α-cristobalite SiO2(101) surface with 4.9 single silanol groups/nm², reaction O-H* + TiCp(NMe2)3 → O-Ti(C5H5)(NMe2)2* + HNMe2 (first ligand exchange), slab area 1.63 nm² per cell | rev-vdW-DF2//r2SCAN+rVV10 (remark: r2SCAN+rVV10 missed its lab check on barriers; a barrierless path may exist; a higher saddle may lie on the way; the saddle covers only a later part of the step) | barrier height relative to the starting point of the path 0.26 eV | barrier height measured from the separated reactants -0.97 eV
hydrogen-terminated germanium (111) with one Ge-H bond per top-layer atom, etch step (*Ge)2Ge(OH)2 + H2O(g) + H2O(g) → (*Ge)Ge(OH)3 + *GeH + H2O(g) (H2O breaking the Ge-Ge back bond, with a second H2O as the proton's relay; once the site has reacted with 1 H2O), supercell cross-section 1.25 nm² | RPBE//r2SCAN+rVV10 (remark: r2SCAN+rVV10 missed its lab check on barriers) | activation energy from the adsorbed state 2.13 eV | energy of the transition state with respect to the infinitely separated reactants 1.76 eV | backward activation energy E_a,b (adsorbed products as reference) 1.04 eV
silicon (100)-(2×1) with a single fluorine on each dimer atom, etch step Cl(g) → Cl (on the site's own Si), with the surface's Si-Si parted (the first reaction of Cl• near the Si-Si dimer bond of (*Si)2(*SiF)SiF), 1.18 nm^2 surface supercell | r2SCAN+rVV10 (remark: this method missed its lab check on barriers; another bond may react more easily; no saddle was found; semilocal DFT tends to lower or remove radicals' barriers; the path was followed in a higher electronic state) | barrier height measured from the initial state of the reaction path 0.00 eV